Relaxed structures from a DFT study of perovskite BaTiO3 with 1 Zn for Ti and 2 Nb for Ti in 8 formula units; lowest arrangement found, stress-free

They can include metastable forms, forms that only their symmetry keeps from distorting, and reference structures, such as a clean host or a free molecule. Many lattices were held, and may come from another functional. Learned potentials proposed many of the starting structures, and made any amorphous part.

A crystal, started in the perovskite structure (8 Ba, 2 Nb, 24 O, 5 Ti and 1 Zn atoms), loosely relaxed in PBEsol with the lattice free:
40
Lattice="8.0372 -0.007 0.0041 -0.007 8.0759 -0.0012 0.0041 -0.0012 8.0266" pbc="T T T"
Ba 4.027 0.068 0.03
Ba 7.997 0.066 0.037
Ba 4.022 4.022 0.044
Ba 8.004 4.015 0.048
O 2.029 6.044 0.006
O 6.046 6.019 0.063
Ti 5.996 6.125 1.93
Zn 2.004 2.018 2.006
O 4.148 1.986 1.984
O 7.913 1.986 1.986
O 6.029 4.021 2.028
O 2.018 4.113 2.032
O 0 6.041 2.03
O 4.042 6.038 2.032
Nb 1.985 6.058 1.978
O 2.015 7.979 2.029
O 6.026 7.972 2.023
Ti 6.024 2.123 2.085
Ba 4.021 0.067 3.967
Ba 7.999 0.061 3.971
O 6.031 2 4.027
Ba 4.018 4.036 3.982
Ba 8.009 4.029 3.984
O 2.02 1.986 4.092
O 2.028 6.046 4.061
O 6.049 6.019 4.074
Ti 5.922 6.15 5.944
O 0.004 2 6.01
O 4.043 1.998 6.012
Nb 1.992 2.081 6.019
O 2.028 4.025 6.031
O 6.049 3.966 6.031
O 0.077 6.032 6.046
O 4.077 6.026 6.047
Ti 1.908 6.135 5.987
O 2.022 8.026 6.03
O 6.043 8.002 6.029
Ti 6.004 2.121 6.072
O 2.021 1.984 7.948
O 6.034 1.997 7.955

A crystal, started in the perovskite structure (Ba8Nb2Ti5ZnO24), relaxed in PBEsol with the lattice free:
{"group": "Cm", "cell": {"a": 11.407, "b": 11.379, "c": 8.032, "beta": 90.11}, "sites": [["Ba", "2a", 0.0002, 0, 0.4992], ["Ba", "2a", 0.0094, 0.5, 0.9934], ["Ba", "2a", 0.0097, 0.5, 0.4968], ["Ba", "2a", 0.4999, 0.5, 0.9933], ["Ba", "4b", 0.2548, 0.2547, 0.9933], ["Ba", "4b", 0.255, 0.255, 0.4979], ["Nb", "4b", 0.0047, 0.2533, 0.2459], ["O", "2a", 0.2613, 0, 0.4842], ["O", "2a", 0.2615, 0, 0.9867], ["O", "2a", 0.2615, 0.5, 0.5093], ["O", "2a", 0.2617, 0.5, 0.978], ["O", "4b", 0.0103, 0.2498, 0.991], ["O", "4b", 0.0104, 0.2497, 0.4938], ["O", "4b", 0.1302, 0.3688, 0.2429], ["O", "4b", 0.1344, 0.3747, 0.7436], ["O", "4b", 0.1366, 0.1227, 0.2416], ["O", "4b", 0.1389, 0.1228, 0.7414], ["O", "4b", 0.3842, 0.1248, 0.2413], ["O", "4b", 0.3889, 0.127, 0.7412], ["O", "4b", 0.3898, 0.3701, 0.7436], ["O", "4b", 0.3907, 0.371, 0.2429], ["Ti", "2a", 0.2461, 0.5, 0.7444], ["Ti", "2a", 0.2468, 0, 0.7566], ["Ti", "2a", 0.2498, 0, 0.256], ["Ti", "4b", 0.498, 0.2479, 0.7466], ["Zn", "2a", 0.2583, 0.5, 0.2445]]}

A crystal, started in the perovskite structure (Ba8Nb2Ti5ZnO24), relaxed in r2SCAN+rVV10 with the lattice free:
{"group": "Cm", "cell": {"a": 11.453, "b": 11.423, "c": 8.055, "beta": 90.12}, "sites": [["Ba", "2a", 0.0003, 0, 0.9932], ["Ba", "2a", 0.0005, 0, 0.499], ["Ba", "2a", 0.0095, 0.5, 0.9934], ["Ba", "2a", 0.0098, 0.5, 0.4965], ["Ba", "4b", 0.2549, 0.2546, 0.9933], ["Ba", "4b", 0.2552, 0.2548, 0.4976], ["Nb", "4b", 0.0044, 0.2536, 0.2461], ["O", "2a", 0.2612, 0, 0.4836], ["O", "2a", 0.2613, 0.5, 0.5095], ["O", "2a", 0.2613, 0, 0.9864], ["O", "2a", 0.2615, 0.5, 0.9779], ["O", "4b", 0.0102, 0.2499, 0.9909], ["O", "4b", 0.0103, 0.2498, 0.4936], ["O", "4b", 0.1298, 0.3685, 0.243], ["O", "4b", 0.1346, 0.375, 0.7436], ["O", "4b", 0.1369, 0.1223, 0.2418], ["O", "4b", 0.1392, 0.1223, 0.7417], ["O", "4b", 0.3845, 0.1252, 0.2415], ["O", "4b", 0.3892, 0.1274, 0.7414], ["O", "4b", 0.3903, 0.3694, 0.7436], ["O", "4b", 0.3908, 0.3707, 0.2429], ["Ti", "2a", 0.2455, 0.5, 0.7443], ["Ti", "2a", 0.2465, 0, 0.7567], ["Ti", "2a", 0.249, 0, 0.2559], ["Ti", "4b", 0.4976, 0.2479, 0.7468], ["Zn", "2a", 0.258, 0.5, 0.2444]]}

A crystal, started in the perovskite structure (Ba8Nb2Ti5ZnO24), relaxed in LDA with the lattice free:
{"group": "Cm", "cell": {"a": 11.269, "b": 11.256, "c": 7.973, "beta": 90.06}, "sites": [["Ba", "2a", 0.001, 0, 0.9928], ["Ba", "2a", 0.0012, 0, 0.4988], ["Ba", "2a", 0.0103, 0.5, 0.993], ["Ba", "2a", 0.0108, 0.5, 0.4969], ["Ba", "4b", 0.2558, 0.2546, 0.9928], ["Ba", "4b", 0.256, 0.2549, 0.4978], ["Nb", "4b", 0.0063, 0.2517, 0.2452], ["O", "2a", 0.2604, 0, 0.4853], ["O", "2a", 0.2606, 0, 0.9873], ["O", "2a", 0.2606, 0.5, 0.509], ["O", "2a", 0.2608, 0.5, 0.9788], ["O", "4b", 0.0097, 0.2498, 0.9911], ["O", "4b", 0.0097, 0.2497, 0.4946], ["O", "4b", 0.1299, 0.3701, 0.2433], ["O", "4b", 0.1337, 0.3739, 0.7438], ["O", "4b", 0.1356, 0.1232, 0.2415], ["O", "4b", 0.1376, 0.1234, 0.7415], ["O", "4b", 0.3828, 0.124, 0.2414], ["O", "4b", 0.3876, 0.1265, 0.7413], ["O", "4b", 0.3886, 0.3712, 0.7438], ["O", "4b", 0.3887, 0.3712, 0.2433], ["Ti", "2a", 0.2488, 0, 0.7557], ["Ti", "2a", 0.2495, 0.5, 0.7445], ["Ti", "2a", 0.2538, 0, 0.2554], ["Ti", "4b", 0.0002, 0.252, 0.7456], ["Zn", "2a", 0.2582, 0.5, 0.2445]]}
